Simulation summary

When an O atom (bonded to 2 Al at 1.74 to 2.12 Å and 1 Hf at 1.99 Å; 0.5 Å into the amorphous Al2O3 from the interface) in a stack of a-HfO₂ on a-Al₂O₃ is calculated with HSE06 ΔSCF (remark: atoms' shifts narrowly missed their lab check; one small model of the interface; the band offset between the layers probably has the wrong sign), the O 1s CLS vs. mean BE inside a-HfO₂ is 0.91 eV.

When an O atom (bonded to 1 Si at 1.59 Å and 1 Al at 1.71 Å with an angle of 119°; 2.7 Å from the defect's centre; 0.4 Å into the amorphous SiO2 from the interface) at an O vacancy (charge +2; 1.2 Å into the amorphous Al2O3 from the interface) in a stack of a-Al₂O₃ on a-SiO₂ is calculated with PBEsol ΔSCF on HSE06 geometries (remark: atoms' shifts narrowly missed their lab check; one small model of the interface; includes a wider rearrangement of the stack), the O 1s core-level shift relative to the same atom in the defect-free structure is 0.36 eV, the O 1s core-level shift in the initial-state approximation, with respect to the same atom in the absence of the defect is 0.17 eV and the O 1s ΔBE, final-state part (with defect minus without, same atom) is 0.19 eV.